Calculated properties

ordered ZnSe0.25S0.75 [P-43m], interstitial Ru atom, ordered phase of the alloy by HSE06 → nearest-neighbour Ru–S distance, charge state +2 2.57 angstrom, nearest-neighbour Ru–S distance, charge state +1 2.57 angstrom, nearest-neighbour Ru–Zn distance, charge state 0 2.54 angstrom